Within HSE06, Na₂C₆O₄Br₂·4H₂O in #2 is found to have a theoretical direct band gap of 2.36 eV and a theoretical energy gap including spin-orbit interaction of 2.33 eV.
NpTm₃Rb₃S₈ in #166 was studied in HSE06 (remark: 4f levels left out), where its theoretical direct band gap equals 2.98 eV.
La₃CmO₄Cl₄ in #25 was studied in HSE06, where its theoretical direct band gap equals 5.65 eV and its theoretical energy gap including spin-orbit interaction equals 4.98 eV.
Within HSE06, HoPr₂K₃Te₆ in #12 (remark: 4f levels left out) is found to have a theoretical direct band gap of 2.47 eV, a theoretical energy gap including spin-orbit interaction of 1.59 eV and a theoretical smallest direct gap including spin–orbit coupling (SOC) of 2.35 eV.